DFT results

r2SCANh run on trigonal Bi2SeS2 (space group P-3m1, trigonal) finished: ΔHf = -0.38 eV per atom
DFT (r2SCAN) run on TlAg(NO2)2 (space group C2/m) finished: theoretical minimum direct band gap = 1.47 eV
DD-r2SCANH with spin-orbit coupling run on hexagonal NaZnP (sodium zinc phosphide) (space group P63/mmc, hexagonal) finished: theoretical band gap Eg = 2.25 eV
DFT (r2SCAN) run on orthorhombic vanadium monoxide (space group Cmcm, orthorhombic) finished: ΔHf = -2.22 eV per atom [experiment: VO (face-centred cubic, Fm-3m): formation enthalpy = -431.8 kJ/mol (298 K)]